## Zr3Rh2PdAlIn2 in Amm2, no. 38, -1% isotropic strain within the (001) plane
PET-OMAD-S (machine-learned potential) results
ΔE vs. the undeformed cell: 1.851 meV/atom
mean in-plane stress (negative in compression): -1.753 GPa

## ErTiSi in P4/nmm, +2.4% biaxial strain in the (110) plane
MACE-MPA-0 (machine-learned potential) results
ΔE vs. the undeformed cell: 17.01 meV/atom
mean in-plane stress (negative in compression): 5.311 GPa

## Nb3B2 in P4/mbm, no. 127, +2% [110] uniaxial strain
PET-MAD-S 1.6 (machine-learned potential) results
ΔE vs. the undeformed cell: 5.103 meV/atom
axial stress under uniaxial loading (tensile positive): 6.418 GPa

## Rb3NiO2 in P4_2/mnm, no. 136, +1.5% [110] uniaxial strain
SevenNet-0 (machine-learned potential) results
ΔE vs. the undeformed cell: 0.703 meV/atom
axial stress under uniaxial loading (tensile positive): 0.577 GPa

## Y3ZrRh4 in P4/mmm, no. 123, -1% isotropic strain within the (001) plane
DFT (PBEsol) results
remark: doubtful
ΔE vs. the undeformed cell: 2.785 meV/atom

## huanzalaite (magnesium tungstate), +1% isotropic strain within the (001) plane
SevenNet-0 (machine-learned potential) results
ΔE vs. the undeformed cell: 1.432 meV/atom
mean in-plane stress (negative in compression): 1.975 GPa

## CdSn4Se5 in I4/m, no. 87, -1.5% isotropic strain within the (001) plane
rMS-RPBEl results
remark: doubtful: the cells may differ in a second way, such as a distortion that only some of them made, so their differences needn't come from the stated change
ΔE vs. the undeformed cell: 4.033 meV/atom
mean in-plane stress (negative in compression): -1.899 GPa

## Sc2FeCo3 in R-3m, no. 166, -0.8% isotropic strain within the (0001) plane
DFT (PBEsol) results
ΔE vs. the undeformed cell: 1.139 meV/atom
mean in-plane stress (negative in compression): -1.989 GPa

## Ti3Co2Au3 in P-62m, no. 189, [11-20]–[0001] shear strain: +3.38%
MACE-MPA-0 (machine-learned potential) results
ΔE vs. the undeformed cell: 2.628 meV/atom
stress in shear: 1.637 GPa

## ZrPt7 in Fm-3m, no. 225, -3% [111] uniaxial strain
MACE-MPA-0 (machine-learned potential) results
ΔE vs. the undeformed cell: 11.15 meV/atom
axial stress under uniaxial loading (tensile positive): -7.341 GPa

## gamma-Ba4Ta2O9 in P6_3/m, no. 176, under uniaxial strain of +2.4% in the [1-100] direction, other dimensions fixed
DFT (PBEsol) results
ΔE vs. the undeformed cell: 3.780 meV/atom
axial stress under uniaxial loading (tensile positive): 3.211 GPa

## L12 CrPt3 in Pm-3m, +3% biaxial strain in the (110) plane, other dimensions held
DFT (PBEsol) results
remark: doubtful
ΔE vs. the undeformed cell: 44.04 meV/atom